Compound, Case, Method, Remark, "Length of the shortest bond formed by the H atom, with N [Å]", Bader charge of the H atom [e]
H interstitial in a stack of monoclinic ZrO₂(010) between two TiN(001) electrodes, "at a depth of 3.6 Å into the electrode from interface 2, 9.2×10¹³ cm⁻²", r2SCAN, one site in one model, 1.04, 0.21
interstitial H in a stack of monoclinic HfO2(010) between TiN(001) electrodes with 3.7 more O per nm², "2.7 Å inside the electrode from interface 1, 9.4×10¹³ per cm²", r2SCAN, one site in one model, 1.04, 0.18